First-principles data

crystal & case & theory & remark & energy barrier from the adsorbed reactants to the transition state [eV] & TS energy relative to isolated reactants [eV] & E(TS) − E(adsorbed products) [eV] & max(E$_{later}$ − E$_{earlier}$) over all pairs of states on the reaction pathway, desorption included [eV] \\
\hline
α-quartz SiO$_2$(10-10) with a vicinal silanol density of 7.6 nm⁻² & etch step (*O)Si(OH)3 + H2O(g) → *OH + Si(OH)4(g) (H2O breaking the last Si-O back bond; once the site has reacted with 2 H2O), 1.31 nm² cell & HSE06-D3(BJ)//r2SCAN+rVV10 with a CCSD(T) cluster correction & r2SCAN+rVV10 missed its lab check on barriers & 1.62 & 0.88 & 1.04 & 1.62 \\